Calculations on ScTi$_{4}$C$_{4}$O [P4/nmm] with r²SCAN yield a resistivity at 300 K of a square wire 8 nm wide in r2SCAN, with any correction for spin-orbit coupling of 41.0 μΩ cm, a Drude lifetime of the electrons at 300 K in r2SCAN, with any correction for spin-orbit coupling of 13.3 fs, a phonon-limited resistivity at 77 K by Ziman's formula in r2SCAN, with any correction for spin-orbit coupling of 1.62 μΩ cm, a plasma energy in r2SCAN, with any correction for spin-orbit coupling of 3.25 eV, a rise of the phonon-limited resistivity with temperature at 300 K of 0.504 % per K and a ratio of the highest to the lowest resistivity by direction in r2SCAN, with any correction for spin-orbit coupling of 12.46. With r²SCAN, we obtain for La3ScAlS7 [P6_3] a formation energy of -2.20 eV per atom. With r²SCAN, we obtain for CePd6O8 [Cmmm] (remark: the magnetic order is undecided) a net magnetic moment of 0.01 μB per atom. Calculations on W$_{3}$MoReC$_{5}$ [Pm] with r²SCAN yield a bulk modulus of 405 GPa. With r²SCAN, we obtain for PbBi$_{2}$S$_{4}$ [R$\bar{3}$m] (nonmagnetic calculation) a shear modulus of 16.9 GPa and a Young's modulus of 41.8 GPa. Calculations on magnesite (magnesium carbonate) [R$\bar{3}$c] with rev-vdW-DF2 yield a net magnetic moment of 0.00 μB per atom. With r²SCAN, we obtain for layered LiTiO2 [R-3m] a formation energy of -2.84 eV per atom. With r²SCAN, we obtain for Na3TeF [Pm-3m] a volume of 20.3 Å³ per atom. Calculations on GaAl(H2S)BrCl5·H2O [P-1] with r2SCAN+rVV10 yield a bulk modulus of 10 GPa. Calculations on Ru$_{2}$ZrSi [Fm$\bar{3}$m] (temperature: 900, bands: hse06, carriers: holes, doping: 19) with strained cells' stresses (r2SCAN) yield a longitudinal modulus, as AMSET was given it of 387 GPa. With HSE06+D3, we obtain for AgCuInGaTe$_{4}$ [I$\bar{4}$] a net magnetic moment of 0.00 μB per atom. Calculations on Zr$_{4}$Pt$_{2}$N [Fd$\bar{3}$m] with r²SCAN yield a volume of 17.5 Å³ per atom. With r²SCAN, we obtain for HfTi$_{3}$TaN$_{5}$ [Cm] a logarithmic mean energy of the phonons that couple in r2SCAN of 21.5 meV, a London penetration depth without defects of 45 nm, a coherence length without defects in r2SCAN of 31 nm, a spread of the superconducting gap over the Fermi surface in r2SCAN of 92 % and a product of λ and the phonons' mean square energy in r2SCAN of 965 meV². With r²SCAN, we obtain for NiCuAl$_{4}$ [P4/mmm] a shear modulus of 61 GPa and a Young's modulus of 154 GPa. With HSE, we obtain for Cs$_{2}$MgSnTe$_{4}$ [C2/c] a computed least direct gap of 1.42 eV and a computed band gap with spin-orbit coupling of 1.31 eV. With Boltzmann equation in r2SCAN+rVV10, we obtain for ScAsS$_{3}$ [Pnma] (temperature: 300) a mean lattice thermal conductivity at 300 K by the Boltzmann equation in r2SCAN of 4.74 W/(m K), a lattice thermal conductivity in r2SCAN with dispersion forces at 300 K in the worst direction of 1.97 W/(m K), a ratio of the lattice thermal conductivity in r2SCAN with dispersion forces at 300 K in the best direction to that in the worst of 4.6, a mean width of the phonons, as a share of their frequency, in r2SCAN with dispersion forces at 300 K of 2.1 % and a share of the lattice thermal conductivity that is tunnelling between modes at 300 K by the Boltzmann equation in r2SCAN of 4.76 %. With r²SCAN, we obtain for La$_{3}$Ti$_{2}$Ge$_{4}$N$_{11}$ [Pba2] a formation energy of -1.01 eV per atom. Calculations on Cu$_{2}$CdSnSe$_{2}$S$_{2}$ [C2] with r²SCAN yield a lattice thermal conductivity in its best direction at 300 K by the Boltzmann equation in r2SCAN of 4.54 W/(m K). With r2SCAN with the gap of HSE06, with independent particles, we obtain for InGaN$_{2}$ [Pna2$_{1}$] a film's extinction coefficient k at 193 nm of 1.15 and a film's refractive index n at 193 nm of 2.50. With r²SCAN, we obtain for Na$_{7}$Ca$_{2}$Pd [Cmcm] a ratio of the second-greatest to the greatest of the three principal plasma energies of 0.87, a share of sunlight that a flat surface absorbs of 14 %, a transmittance of daylight through a film 10 nm thick of 74 %, a plasmonic quality −ε1/ε2 at 633 nm of 4.80, a reflectance at 633 nm of 88 % and a contrast of the reflectance between polarisations at 633 nm of 2 points. With r²SCAN, we obtain for Nb$_{2}$CuZn$_{3}$Ga$_{2}$ [Fmmm] a density of 8.24 g/cm³, an energy above competing phases of 19 meV/atom, a cohesive energy of 3.64 eV/atom and a states at Fermi level of 0.25 per eV per atom. With phonons alone in r2SCAN, at 300 K, we obtain for NaLiC$_{12}$ [Immm] a mean free path of electrons at 300 K in r2SCAN of 29.0 nm. With r2SCAN0, we obtain for CsAlO$_{2}$ (caesium aluminate) [Fd$\bar{3}$m] a computed least direct gap of 7.58 eV, a density of 4.83 g/cm³ and an energy above competing phases of -166 meV/atom. In the lab, CaI2 (P-3m1) shows a band gap of 6.0 eV. Calculations on CaI$_{2}$ (calcium diiodide) [P$\bar{3}$m1] with HSE yield a computed band gap of 4.55 eV.